First-principles data

Task: estimate the r²SCAN+SOC result for La2PtSe (space group R-3m) (remark: doubtful: it includes the strain energy of another functional's geometry).
Answer: energy of formation -1.7 eV per atom

Task: estimate the DFT-HSE06 result for ordered BaSe0.8Te0.2 (space group Immm, orthorhombic).
Answer: energy of formation -2.2 eV per atom

Task: estimate the PET-OMAD-S+D3(BJ) (machine-learned potential) result for the (010) surface of YAsSe (space group Pnma) (5.8 Å film).
Answer: surface energy 1.8 J/m²

Q: What does DFT-r2SCAN give for indium incorporated on the silicon sublattice (In_Si) in HP3-SiS2 (1 in 16)?
A: The calculated widest gap near the Fermi level is 3.435 eV and the calculated gap between filled and empty levels is 0.000 eV.

Task: estimate the DFT (LDA) result for a (001)-oriented film of CaRuO3 (about 8 Å thick).
Answer: density of states within about 0.2 eV of the Fermi level 0.695 states/eV per atom, spin polarisation near the Fermi level -8.35 % and largest spin moment on one atom 1.106 μB

Task: estimate the DFT (LDA) result for the (11-20) surface of Sc2AsSe (space group R-3m) (9.5 Å film).
Answer: work function 3.7 eV

Task: estimate the DFT-r2SCAN result for a neutral Mn vacancy (site 2 of 2) in Mn3CuAl4 (space group P4/mmm) (32-atom cell, from the pure elements).
Answer: defect formation energy 1.3 eV

Q: What does DFT-PBEsol give for arsenic incorporated on the germanium sublattice (As_Ge) (site 4 of 4) in Si5CGe4 (space group P1, triclinic) (1 in 12)?
A: The substitution energy is 0.4 eV.

Task: estimate the DFT-PBEsol result for a neutral missing calcium atom (V_Ca) in CaAuAgIn (space group F-43m, cubic) (32-atom cell, from the pure elements) (remark: doubtful).
Answer: defect formation energy 0.9 eV

Q: What does DFT-HSE06 give for MgZn3S2Se2 (space group P3m1)?
A: The calculated widest gap near the Fermi level is 2.546 eV and the calculated gap between filled and empty levels is 2.546 eV.

Q: What does DFT (LDA) give for Se substituting for Te in Zr3Te2 (space group I4/mmm) (1 in 10) (remark: doubtful: it includes the strain energy of another functional's geometry)?
A: The substitution energy is -0.8 eV.

Q: What does DFT (LDA) give for the (11-20) surface of KLi2AsBr6 (space group R-3) (13.4 Å film)?
A: The ionization potential is 6.9 eV.

Task: estimate the DFT-r2SCAN result for iridium incorporated on the palladium sublattice (Ir_Pd) in Pd2In3 (space group P-3m1, trigonal) (1 in 12).
Answer: density of states within about 0.4 eV of the Fermi level 0.303 states/eV per atom

Q: What does DFT-r2SCAN give for the (100) surface of CoNi2Al4 (space group C2/m) (8.7 Å film)?
A: The density of states within about 0.2 eV of the Fermi level is 0.365 states/eV per atom.

Q: What does DFT-r2SCAN give for TiV2N (space group P4/nmm, tetragonal)?
A: The calculated band gap is 0.0 eV.

Task: estimate the DFT-PBEsol result for a neutral missing cobalt atom (V_Co) in CoPtZn2 (space group P4/mmm, tetragonal) (32-atom cell).
Answer: density of states within about 0.4 eV of the Fermi level 0.740 states/eV per atom, spin polarisation near the Fermi level -56.38 %, net spin moment of the cell 5.71 μB and largest spin moment on one atom 1.300 μB

Q: What does DFT-r2SCAN give for a LaRhNiSi2(100) slab (space group P4/nmm, tetragonal) (8.2 Å film)?
A: The density of states within about 0.2 eV of the Fermi level is 0.649 states/eV per atom.

Task: estimate the HSE12s result for a Sc2S2Se(100) slab (space group Immm, orthorhombic) (11.1 Å film).
Answer: calculated band gap 2.1 eV

Q: What does DFT-r2SCAN give for lutetium incorporated on the strontium sublattice (Lu_Sr) in Sr2IrNiO6 (space group I4/m, tetragonal) (1 in 8)?
A: The lattice constant a is 5.480 Å, the lattice constant c is 7.949 Å, the mean distance from the doped site to its 12 nearest neighbours is 2.653 Å and the change in volume per atom is -1.085 %.

Task: estimate the DFT-r2SCAN result for a Hf2Co4Ga3(010) slab (space group C2/m, monoclinic) (4.3 Å film).
Answer: density of states within about 0.2 eV of the Fermi level 0.591 states/eV per atom, spin polarisation near the Fermi level -24.17 % and largest spin moment on one atom 1.043 μB

Q: What does DFT-PBEsol give for cadmium incorporated on the aluminum sublattice (Cd_Al) (5-fold site) in YAg2Al2 (space group Cmme, orthorhombic) (1 in 12)?
A: The substitution energy is 0.8 eV.

Task: estimate the r²SCAN+D3(BJ) result for a CaBi(110) slab (space group P4/mmm, tetragonal) (7.9 Å film).
Answer: surface energy 0.7 J/m²

Task: estimate the DFT-PBEsol result for Co3IrSb4P4 (space group P1, triclinic).
Answer: energy of formation -0.5 eV per atom

Task: estimate the DFT-r2SCAN result for niobium incorporated on the nickel sublattice (Nb_Ni) in Cu3Au-type MnNi3 (1 in 24).
Answer: substitution energy 0.5 eV